Task: estimate the r2SCAN+rVV10 result for BaSr2CaSe4 (P2/m).
Answer: field gradient Vzz (Ba) -1.93 ×10²¹ V/m², field gradient's asymmetry (Ba) 0.20, quadrupole coupling size (Ba) 11.0 MHz, highest NQR line (Ba) 5.54 MHz, field gradient Vzz (Ca) 0.27 ×10²¹ V/m² and field gradient's asymmetry (Ca) 0.36